hybrid DFT (HSE06) run on ordered AlP0.4As0.6 (R3m, No. 160) finished: theoretical electronic band gap = 2.04 eV
DFT (r2SCAN) run on YScN2 (P4/mmm, No. 123), neutral Sc on the Y site, 32-atom cell finished: average outward relaxation of the first-neighbor shell around the defect = -0.059 angstrom, maximum host-atom displacement = 0.059 angstrom
PW91 run on molybdenum monocarbide(10-10) surface (P63/mmc, No. 194), 5.0 Å film finished: electronic density of states near the Fermi level (within about 0.2 eV) = 0.783 states/eV per atom
DFT-LDA run on La2MnGa6 (Fm-3m, No. 225) finished: electronic density of states near the Fermi level (within about 0.2 eV) = 0.354 states/eV per atom, electron spin polarization in an energy window around EF = 7.66 %, largest atomic spin magnetic moment = 2.321 Bohr magnetons
SevenNet-l3i5 (machine-learned potential) run on NbSiC2 (R3m, No. 160) finished: isotropic shear modulus μ (Hill approximation) = 66.93 GPa, Young's modulus E in the Hill approximation = 179.7 GPa, C11 = 308.8 GPa, C12 = 127.3 GPa, C13 = 124.4 GPa, C33 = 337.4 GPa
DFT (PBE) run on BaSi2 (I41/amd), (110) surface, 5.0 Å film finished: mean nearest-neighbour (NN) spacing = 2.675 angstrom, film thickness (nucleus to nucleus) = 3.713 angstrom, minimum interatomic distance = 2.310 angstrom
DFT-LDA run on ordered Sc0.6Al0.4N(010) surface (Immm, No. 71), 4.4 Å film (remark: doubtful: it includes the strain energy of another functional's geometry) finished: surface energy = 1.34 J/m²
DFT (r2SCAN) run on thortveitite-type magnesium pyroarsenate, neutral O interstitial, 33-atom cell finished: net spin magnetic moment per cell = 2 Bohr magnetons
DFT (PBE) run on La3ScO6 (R3, No. 146), substitutional Hf on the La site (site 3 of 3), 1 in 9 (remark: doubtful) finished: net spin magnetic moment per cell = 0.000 Bohr magnetons, largest atomic spin magnetic moment = 0.000 Bohr magnetons
DFT (PBE) run on HfSi3O8 (P2/m, No. 10), substitutional N on the O site (site 2 of 4), 6.25% N (remark: doubtful) finished: largest atomic spin magnetic moment = 0.230 Bohr magnetons
rev-vdW-DF2 run on TiNbSi4(110) surface (F222, No. 22), 4.2 Å film finished: electronic density of states near the Fermi level (within about 0.2 eV) = 0.749 states/eV per atom
r2SCAN+D3(BJ) run on WZ aluminum arsenide(10-10) surface, 10.5 Å film finished: theoretical electronic band gap = 1.91 eV [experiment: bulk AlAs (F-43m): band gap 2.16 eV (approximate)]